Si, Sc at an interstitial site (Sc_i), charge +2, spin 1/2, about C3v symmetry, nucleus: Si with 4 Si at 2.33 to 2.48 Å and 1 Sc at 2.49 Å, 2.49 Å from the atom with the most spin by PBEsol on HSE06 geometries (remark: the isotropic part lacks core polarization) -> isotropic hyperfine interaction with the ²⁹Si nucleus -78.5 MHz, anisotropic ²⁹Si hyperfine constant b (A∥ = a + 2b) -1.88 MHz